Computed values

reaction C<sub>2</sub>F<sub>5</sub>COF(g) + e⁻ → CF<sub>3</sub>CF<sub>2</sub>CO⁺(g) + F(g) + 2e⁻, parent molecule: pentafluoropropionyl fluoride by r2SCAN-D4//ωB97X-D3(BJ) => thermochemical reaction threshold ΔE(0 K) 13.69 eV
(0001) surface of GaN with three quarters of the outermost gallium atoms bonded to NH<sub>2</sub> and the remainder to NH<sub>3</sub>, band of the torsion of NH2 bonded to Ga (the 3rd highest in wavenumber of 4 such; 3 modes per cell), cell area 1.0 nm² by r2SCAN+rVV10 (remark: the slab has an unscreened polarization field) => harmonic vibrational frequency of the band's lowest mode 444 cm-1, harmonic vibrational frequency of the band's highest mode 452 cm-1
gas-phase ligand exchange Ni(CH2CHCH2)Cp + Zn(C2H5)2 → Ni(C2H5)Cp + Zn(CH2CHCH2)(C2H5) by ωB97X-D3(BJ) => entropy change of the reaction at 298 K and 1 bar 16.1 J/(mol K), zero-point energy difference (products minus reactants) -5.2 kJ/mol
Cu (111), bare, bis(cyclopentadienyl)ruthenium adsorbed on a full inhibitor layer of acetic acid (bound by AcOH → C2H3O2* + ½ H2; 6.7 per nm²), less one molecule per cell,, 1.48 nm² supercell by optB88-vdW//r2SCAN+rVV10 (remark: not checked against measurements) => adsorption energy for molecular (undissociated) adsorption, negative if favorable -0.74 eV
CoSi<sub>2</sub>(111)/3C-SiC(111) coincidence interface (Si/Si termination) containing interstitial H, one solute per 1.10 nm² of interface, lattice-matched at 9:13 surface cells with a 13.9° twist, mismatch strain of 1.5% and 1.5% taken up by SiC by DFT (r2SCAN) (remark: not checked against measurements; an idealized interface, with no sites tried inside the SiC) => minimum segregation energy over all sites, referenced to an interstitial site in bulk CoSi<sub>2</sub> (negative = attractive) -1.13 eV
gaseous Al(iPr)3, name: triisopropylaluminium by ωB97X-D3(BJ) => stockholder (Hirshfeld) charge on Al 0.54 e, Hirshfeld charge on each isopropyl ligand -0.18 e
non-crystalline In–Ga–Zn oxide with [In]:[Ga]:[Zn] = 1:3:2, H atom (neighbours Zn at 1.85 Å (which has 4 O); nearest O at 2.33 and 2.50 Å) with the most spin in its sphere at interstitial H (charge 0; as H on metal; nearest metals Zn at 1.9 Å, Zn at 2.5 Å, Ga at 2.5 Å, Zn at 2.7 Å and Ga at 3.0 Å) by LAK on r2SCAN geometries (remark: a learned potential made the glass; the structure isn't a minimum in HSE06; this form is never the stable one in HSE06) => s-channel spin population in the atom's projector augmented-wave sphere 0.285 electrons
low-density amorphous structure of InGaZnO<sub>4</sub> at 4.75 grams per cubic centimetre, O atom (bonded to 2 In and 1 Ga; 2.86 Å from the defect) at an O vacancy (charge 0; the missing O was bonded to 2 In and 1 Ga; nearest metals In at 1.7 Å, Ga at 1.7 Å, In at 1.8 Å, Zn at 3.4 Å and In at 3.8 Å) by DFT (r2SCAN) (remark: such values missed their lab check; a learned potential made the glass) => electric quadrupole coupling constant C_Q of the O-17 nucleus 5.34 MHz, asymmetry η<sub>Q</sub> of the quadrupole coupling tensor 0.13